Calculated properties

The (311) surface plane of Au₅Pd₅Er₂ [C2/m, no. 12] was studied in RPBE, where its RPBE adsorption energy of OH equals -0.62 eV.
Within RPBE, the (001) surface plane of GaFeMn₄ [C2/m, no. 12] (remark: relaxed again to a c axis 8% shorter than its try's) is found to have a RPBE adsorption energy of OH of -1.00 eV, a RPBE adsorption energy of OOH of 3.15 eV and an OH adsorption energy minus OOH adsorption energy using the RPBE functional of -4.148 eV.